Simulation summary

5-layer stack of MoS2 in AbA CaC AbA CaC AcA stacking, stacking listed bottom to top, anions in uppercase / optB86b-vdW (remark: not checked against measurements) / unit-cell parameter frozen at the single-layer value 3.161 Å / areal binding energy per interlayer interface 25.25 meV Å⁻² / Δφ (electrostatic potential in vacuum, above minus below) 59.3 mV / out-of-plane 2D polarisation (positive upwards) 0.525 pC/m
the reaction CH2C* → CHC* + H* on Si-terminated Mo5Si3(110) / optB88-vdW//rev-vdW-DF2 (remark: not checked against measurements) / reaction energy relative to isolated adsorbed species, without coadsorbate interactions 0.32 eV
aqueous cleavage of the Si-F bond of Si(OSiH3)3-F (a cluster model of fluorinated SiO2) by water (helped by NH4⁺), 3 additional explicit water molecules, 1 M etchant, associative mechanism / ωB97M-V/SMD//B3LYP-D4 (remark: this method missed its lab check; the change with temperature is unreliable) / ΔG‡(80 °C, largest rise from reactants or any earlier minimum) 93.4 kJ mol⁻¹ / log10 of the Eyring rate constant per bond (s⁻¹) at 80 °C and 1 M etchant -1.0
amorphous phase of In-Ga-Zn-O with 2:2:1 cation stoichiometry, O atom (bonded to 2 In and 1 Ga at 1.82 to 2.13 Å), non-defective cell, melt-quench realization 1 / r2SCAN meta-GGA (remark: such values missed their lab check; a learned potential made the glass) / nuclear quadrupole coupling constant C_Q of ¹⁷O 5.05 MHz / quadrupolar asymmetry parameter ηQ 0.42